formula & system & method & remark & result \\
\hline
amorphous In-Ga-Zn oxide (In:Ga:Zn = 3:2:1) & Zn atom (bonded to 4 O at 1.94 to 2.01 Å), defect-free, quenched sample 2 & LAK on r2SCAN geometries & such values missed their lab check; a learned potential made the glass & ⁶⁷Zn quadrupolar coupling constant C_Q -16.9 MHz \\
clean Ru(0001) vs. amorphous SiO$_2$ with 4.1 OH/nm² & initial uptake of (1,3-cyclohexadiene)(p-cymene)ruthenium with no inhibitor, precursor pressure of 10 Pa & transition-state theory on rev-vdW-DF2//r2SCAN+rVV10 (no better than guessing on published processes) & this method missed its lab check on sticking probabilities; first steps on ideal surfaces, not a film's selectivity; one patch of a glass that a learned potential made; the limits are for a further step that takes 1 s or no time; the slab has a lower form; this approach missed its lab check on selectivity; uptake on Ru(0001) may be too high; uptake on SiO2 may be too low & lower limit of log_10[R$_{uptake}$(Ru(0001))/R$_{uptake}$(SiO$_2$)] at 150 °C 3.1; lower limit of log_10[R$_{uptake}$(Ru(0001))/R$_{uptake}$(SiO$_2$)] at 250 °C 3.9; lower limit of log_10[R$_{uptake}$(Ru(0001))/R$_{uptake}$(SiO$_2$)] at 350 °C 4.4; upper end of the range of log10(rate on Ru(0001) / rate on SiO$_2$) for uptake at 150 °C 9.8; upper end of the range of log10(rate on Ru(0001) / rate on SiO$_2$) for uptake at 250 °C 11.8; upper end of the range of log10(rate on Ru(0001) / rate on SiO$_2$) for uptake at 350 °C 12.4 \\